Simulation summary

- CaLaSe2 in P4/mmm: v2-sregTM electronic density of states near the Fermi level (within about 0.2 eV) 0.353 states/eV per atom, mean Fermi velocity ⟨v_F⟩ 6.920 10⁵ m/s
- tetragonal intermetallic HfAg in P4/nmm, [100]–[001] shear strain: +1.5%: PBEsol electronic density of states near the Fermi level (within about 0.2 eV) 0.524 states/eV per atom, mean Fermi velocity ⟨v_F⟩ 4.989 10⁵ m/s, strain energy per atom 1.135 meV per atom, shear stress σ_s 1.284 GPa
- monoclinic tantalum selenide Ta₂Se₃ in P2₁/m: AM05 electronic density of states near the Fermi level (within about 0.2 eV) 0.434 states/eV per atom
- cubic Laves phase uranium dialuminide, +3% [001] uniaxial strain, lateral dimensions fixed: PBEsol+SOC electronic density of states near the Fermi level (within about 0.2 eV) 1.866 states/eV per atom, largest single-site spin moment (m_max) 1.869 μ_B, largest absolute orbital contribution to an atom's magnetic moment 1.732 μ_B
- orthorhombic CoGePtSi in Pmc2₁, [001]–[100] shear strain: +1.8%: r²SCAN electronic density of states near the Fermi level (within about 0.2 eV) 0.199 states/eV per atom, strain energy per atom 1.487 meV per atom, shear stress σ_s 1.925 GPa
- tetragonal intermetallic RuRhCo₂Al₄ in I4/mmm: r²SCAN electronic density of states near the Fermi level (within about 0.2 eV) 0.240 states/eV per atom, arithmetic mean of the Voigt and Reuss shear moduli 135.5 GPa, aggregate Young's modulus Y (VRH) 333.6 GPa, stiffness matrix element C11 387.9 GPa, stiffness matrix element C12 104.7 GPa, stiffness matrix element C13 124.2 GPa
- tetragonal titanium manganese sulfide TiMnS₈ in P422: mTASK electronic density of states near the Fermi level (within about 0.2 eV) 0.225 states/eV per atom
- Ba3Ge2Si2 in Immm, +2.25% biaxial strain in the (001) plane: r²SCAN electronic density of states near the Fermi level (within about 0.2 eV) 0.518 states/eV per atom, average in-plane stress (tensile positive) 1.942 GPa
- tetragonal intermetallic CrAl₃ in I4/mmm, ε_[001] = -1%, uniaxial: LDA (remark: not the ground state) electronic density of states near the Fermi level (within about 0.2 eV) 0.618 states/eV per atom, spin polarization near E_F 29.44 %, largest single-site spin moment (m_max) 1.722 μ_B, magnetocrystalline anisotropy energy E_MCA (positive favors an easy axis) 0.013 meV per atom, magnetocrystalline anisotropy constant K (K > 0 for an easy axis) 0.157 MJ/m³, local orbital moment on the most magnetic species 0.003 μ_B
- tetragonal intermetallic W₂Ta₃Ni in P4/mmm, [001]–[100] shear strain: +6.75%: rev-vdW-DF2 electronic density of states near the Fermi level (within about 0.2 eV) 0.947 states/eV per atom
- hexagonal intermetallic Au₃InSn₂ in P6/mmm: PBEsol electronic density of states near the Fermi level (within about 0.2 eV) 0.449 states/eV per atom
- PbFe2Cl6 in P-31m, on the lattice of PbMn2Cl6: PBEsol electronic density of states near the Fermi level (within about 0.2 eV) 1.098 states/eV per atom, spin polarization near E_F -100 %, largest single-site spin moment (m_max) 3.487 μ_B
- Zr2PdCu3Al2 in P3m1: HSE06 electronic density of states near the Fermi level (within about 0.2 eV) 0.265 states/eV per atom
- tetragonal intermetallic Ta₅W₃ in P4/mmm, ε_[001] = -2.4%, uniaxial: WC electronic density of states near the Fermi level (within about 0.2 eV) 0.867 states/eV per atom
- tetragonal molybdenum monoboride (MoB) in I4₁/amd, ε_[001] = -1.5%, uniaxial: mBEEF electronic density of states near the Fermi level (within about 0.2 eV) 0.306 states/eV per atom, strain energy per atom 3.791 meV per atom, uniaxial normal stress (compression negative) -7.708 GPa
- trigonal C₂N₂VW₃ in P3m1: HSE06 electronic density of states near the Fermi level (within about 0.2 eV) 0.204 states/eV per atom
- tetragonal CeNiRhSbSn in P4/nmm: PBEsol (remark: doubtful: the average over energy may be far from the value at the Fermi level itself, and can even change the other way) electronic density of states near the Fermi level (within about 0.2 eV) 2.316 states/eV per atom
- rhombohedral yttrium arsenide Y₃As₂ in R3̄m: LDA electronic density of states near the Fermi level (within about 0.2 eV) 0.790 states/eV per atom, arithmetic mean of the Voigt and Reuss shear moduli 26.20 GPa, aggregate Young's modulus Y (VRH) 69.06 GPa, stiffness matrix element C11 118.7 GPa, stiffness matrix element C12 34.09 GPa, stiffness matrix element C13 37.53 GPa
- monoclinic intermetallic TaCu₅ in C2/m: HSE06 electronic density of states near the Fermi level (within about 0.2 eV) 0.308 states/eV per atom
- Nb2Mn in P-3m1: LDA (VWN) electronic density of states near the Fermi level (within about 0.2 eV) 0.768 states/eV per atom
- rhombohedral Cd₂ClSb in R3m, lattice parameters set to Cd₂AsCl values: r²SCAN electronic density of states near the Fermi level (within about 0.2 eV) 0.180 states/eV per atom, mean Fermi velocity ⟨v_F⟩ 4.924 10⁵ m/s
- rhombohedral scandium zirconium phosphide ScZrP₂ in R3̄m, +2.4% [0001] uniaxial strain, lateral dimensions fixed: PBEsol electronic density of states near the Fermi level (within about 0.2 eV) 0.391 states/eV per atom, mean Fermi velocity ⟨v_F⟩ 6.099 10⁵ m/s, strain energy per atom 5.809 meV per atom, uniaxial normal stress (compression negative) 4.383 GPa
- tetragonal intermetallic ZrTiPd₂ in P4/mmm: LAK electronic density of states near the Fermi level (within about 0.2 eV) 0.819 states/eV per atom, mean Fermi velocity ⟨v_F⟩ 4.076 10⁵ m/s
- monoclinic intermetallic Fe₂Co₃In in C2/m: BLYP electronic density of states near the Fermi level (within about 0.2 eV) 0.858 states/eV per atom, spin polarization near E_F -55.54 %, largest single-site spin moment (m_max) 2.521 μ_B
- orthorhombic intermetallic MoPt₂ in Immm, (010)-plane biaxial strain: +2%, cell clamped out of plane: r²SCAN+SOC electronic density of states near the Fermi level (within about 0.2 eV) 0.627 states/eV per atom, mean Fermi velocity ⟨v_F⟩ 4.890 10⁵ m/s
- cubic titanium gallium carbide Ti₆Ga₂C in Fm3̄m: BLYP electronic density of states near the Fermi level (within about 0.2 eV) 1.454 states/eV per atom
- trigonal B₂Ga₂N₃Sb in P3m1: r²SCAN+rVV10 electronic density of states near the Fermi level (within about 0.2 eV) 0.165 states/eV per atom
- tetragonal platinum nickel silicide PtNi₂Si₆ in I4/mmm: r²SCAN electronic density of states near the Fermi level (within about 0.2 eV) 0.261 states/eV per atom
- rhombohedral cadmium tin telluride Cd₄SnTe₅ in R3̄m: LDA electronic density of states near the Fermi level (within about 0.2 eV) 0.224 states/eV per atom
- C15 LaNi2 in Fd-3m: optPBE-vdW electronic density of states near the Fermi level (within about 0.2 eV) 0.611 states/eV per atom
- YZn3Al2 in Cmmm, on the lattice of YCu3Al2: r²SCAN electronic density of states near the Fermi level (within about 0.2 eV) 0.387 states/eV per atom
- monoclinic PtS₃SeW in Pm: rev-vdW-DF2 electronic density of states near the Fermi level (within about 0.2 eV) 0.440 states/eV per atom